| Crystal | Case | Method | Remark | Result |
|---|---|---|---|---|
| OH-terminated amorphous SiO2 (4.1 OH nm⁻²) | reaction Mo(CO)6 → Mo(CO)5* + CO at a full inhibitor layer of benzotriazole (bound by benzotriazole + OH* → C6H4N3* + H2O; 2.1 per nm²), supercell area of 1.45 nm² | rev-vdW-DF2//r2SCAN+rVV10 | not checked against measurements; one patch of a glass that a learned potential made; the slab has a lower form | transition-state energy relative to the separated reactants 0.86 eV; E_a from the adsorbed state 1.44 eV; change in transition-state energy on inhibition, inhibited minus uninhibited, most favourable site on each surface 0.34 eV; reaction energy to the adsorbed products, relative to the separated reactants 0.48 eV; overall energy change of reaction from isolated reactants to isolated products 0.68 eV |
| clean Ru(0001) surface | reaction Ru(tmm)(CO)3 → Ru(tmm)(CO)2* + CO* (Ru(tmm)(CO)3 = tricarbonyl(trimethylenemethane)ruthenium) at a full inhibitor layer of pentanenitrile (bound by BuCN → C5H8N* + ½ H2; 2.5 per nm²), supercell area of 1.57 nm² | optB88-vdW//r2SCAN+rVV10 | not checked against measurements; from a constrained structure, not a true saddle; the inhibitors move aside, over an unknown barrier; the top may be a constrained point on the way into the layer | transition-state energy relative to the separated reactants 0.55 eV; change in transition-state energy on inhibition, inhibited minus uninhibited, most favourable site on each surface 3.70 eV |
| a-Si3N4 slab terminated by NH2 (4.3 nm⁻²) and NH (4.3 nm⁻²) | reaction Mo(CO)6 → MoC6O6(NH2)* (in which the surface's Si-N bond parts, with what it took from the surface in brackets) at a full inhibitor layer of hexafluoroacetylacetone (enol) (bound by Hhfac + NH2* → C5HO2F6* + NH3; 1.7 per nm²), supercell area of 1.16 nm² | optB88-vdW//r2SCAN+rVV10 | not checked against measurements; its edge-sharing tetrahedra may be unusually reactive; one patch of a glass that a learned potential made; the slab has a lower form | transition-state energy relative to the separated reactants 1.10 eV; E_a from the adsorbed state 1.75 eV; change in transition-state energy on inhibition, inhibited minus uninhibited, most favourable site on each surface 0.20 eV; reaction energy to the adsorbed products, relative to the separated reactants -0.12 eV |